Calculated properties

detailed balance with unit sticking on r2SCAN+rVV10//rev-vdW-DF2 predicts that Ru(10-11) with adsorbed CH4 (remark: the same calculation in rev-vdW-DF2 missed its lab check on binding energies) has a desorption rate constant at 200 °C, log10(k/s⁻¹) of 10.5, a desorption rate constant at 300 °C, log10(k/s⁻¹) of 10.9 and a desorption rate constant at 400 °C, log10(k/s⁻¹) of 11.1.